| compound | symmetry | system | theory | remark | result |
|---|---|---|---|---|---|
| *Ir(CH$_{2}$CHCH$_{2}$)(CO)$_{3}$ + *O → *Ir(CH$_{2}$CHCH)(CO)$_{3}$ + *OH on Ir(211) | - | - | harmonic transition-state theory on r2SCAN+rVV10//rev-vdW-DF2 | the same calculation in rev-vdW-DF2 missed its lab check on barriers; the barrier may be far too high, as the path may not begin at the reactant's lowest pose; further bonds break past the saddle | log10 of the forward rate constant in s⁻¹ (200 °C, per site at unit coverages) -6.3; log10 of the forward rate constant in s⁻¹ (300 °C, per site at unit coverages) -2.9; log10 of the forward rate constant in s⁻¹ (400 °C, per site at unit coverages) -0.5; log10 of the backward rate constant in s⁻¹ (300 °C, per site at unit coverages) -9.4 |
| twin boundary on (21-33) in hcp Zr | - | - | DFT (PBEsol) | not checked against measurements; may depend on the cell's size | work of separation 3.16 J/m² |
| low-density amorphous InGaZnO$_{4}$ (4.75 g/cm³) | - | O atom (bonded to 2 In and 1 Ga; 3.33 Å from the defect) at an O vacancy (charge +2; the missing O was bonded to 1 In, 1 Ga and 1 Zn; nearest metals In at 2.4 Å, Zn at 2.5 Å, Ga at 3.0 Å, Ga at 3.4 Å and Zn at 3.8 Å) | DFT (r2SCAN) | such values missed their lab check; a learned potential made the glass; includes a lasting rearrangement of the glass | quadrupole coupling C_Q of ¹⁷O 5.08 MHz; field-gradient asymmetry η 0.24 |
| monoclinic (P21/c) HfO2 with In on 18.8% of the cation sites and compensating vacancies on 4.69% of the O sites | - | stress-free, one quasi-random Hf26In6O61 cell | DFT (r2SCAN) | not checked against measurements | mean optical permittivity 4.41 |
| the reaction cyclo[CCH2CCHCHCHCHCH]* → cyclo[CCCH2CCHCHCHCH]* + H* on Si-terminated PtSi(011) (axes b < a < c) | - | - | RPBE//rev-vdW-DF2 | not checked against measurements | reaction energy (each species adsorbed separately) 0.84 eV |
| bare Mo(110) | - | MoCl5 adsorbed on a full inhibitor layer of diethyl disulfide (bound by Et2S2 → 2 C2H5S*; 2.6 per nm²), less one molecule per cell,, 1.54 nm² cell, gas at 10 Pa | transition-state theory on r2SCAN+rVV10 | not checked against measurements; the inhibitors move aside, over an unknown barrier; with estimated vibrations | log10 of the equilibrium fractional coverage by the intact molecule, ignoring reactions (400 °C) 0.0 |
| pre-reaction complex of the gas-phase addition MoOF$_{4}$ + N$_{2}$H$_{4}$ → Mo(NH$_{2}$NH)(OH)F$_{4}$ | - | singlet state | ωB97M-V//ωB97X-D3(BJ) | not checked against measurements | enthalpy at 298 K relative to the separated reactants -64.6 kJ/mol |
| magnesium monoxide | #225 | under (110)[1-10] shear, all other stress components relaxed | DFT (r2SCAN) | - | strain energy (at 1.4% shear strain) 0.6 meV/atom; strain energy (at 3.5% shear strain) 3.9 meV/atom; strain energy (at 7% shear strain) 15.3 meV/atom; strain energy (at 10.5% shear strain) 33.3 meV/atom; strain energy (at 14% shear strain) 56.5 meV/atom |
| 3C-carborundum | #216 | Ni$_\text{C}$ defect, neutral defects at 1e20 cm⁻³ | PBEsol (partly with r2SCAN force constants) + T-matrix and Boltzmann transport | the same calculation in r2SCAN missed its lab check; may not be converged in the phonon mesh; from a small supercell, whose images affect the defect strongly; the force constants are rough | lattice thermal conductivity at 300 K (free paths limited by boundaries to 20 nm) 25.4 W/(m K); lattice thermal conductivity at 300 K (free paths limited by boundaries to 100 nm) 47.0 W/(m K); lattice thermal conductivity at 300 K (free paths limited by boundaries to 1000 nm) 63.8 W/(m K) |
| a free-standing (110) film of 4 cation layers cut from α-PbO2-type (Pbcn) SnO2 | - | indexed on a 4.7 × 5.7 × 5.2 Å cell, bare | r2SCAN+rVV10 | not checked against measurements; the k-mesh can miss a band edge | electron affinity (from the bulk band edge, mean of both faces) 5.81 eV |
| a-InGaZnO (In:Ga:Zn = 1:3:6) | - | Ga atom (bonded to 4 O; 3.88 Å from the defect) at an O vacancy (charge +2; the missing O was bonded to 1 In and 3 Zn; nearest metals Zn at 2.2 Å, In at 2.4 Å, Zn at 2.8 Å, Ga at 3.0 Å and Zn at 3.0 Å) | DFT (r2SCAN) | such values missed their lab check; a learned potential made the glass | quadrupole coupling C_Q of ⁷¹Ga -9.4 MHz; field-gradient asymmetry η 0.65 |
| diamond cubic elemental silicon | - | (S$_\text{Si}$ + Va$_\text{Si}$) complex, charge -1, spin 1/2, about Cs symmetry, nucleus: Si with 4 Si at 2.37 to 2.43 Å, 2.43 Å from the atom with the most spin, mean of 2 alike | PBEsol on HSE06 geometries | not a gapped ground state in this method; sensitive to the k-mesh; rough, as it's sensitive to the k-mesh; the isotropic part lacks core polarization | isotropic ²⁹Si hyperfine coupling a -18.0 MHz; axial ²⁹Si hyperfine coupling b (A∥ = a + 2b) -2.56 MHz |